Calculated properties

Within PBE, the (11-20) surface of CaInAl2As (calcium indium aluminum arsenide) (space group P3m1) (4.4 Å thick film) is found to have a γ_surf of 0.46 J/m^2.

Within PBE, the (101) surface of CuO (space group P42/mmc) (10.3 Å film) is found to have a γ_surf of 0.57 J/m^2.

Within PBE, the (110) surface of La2CuSi (space group P4/mmm) (7.7 Å film) is found to have a γ_surf of 0.73 J/m^2.

Within MACE-MPA-0 (machine-learned potential), the (100) surface of CaFe2P2 (calcium iron phosphide) (space group I4/mmm) (5.7 Å thick film) is found to have a γ_surf of 1.78 J/m^2.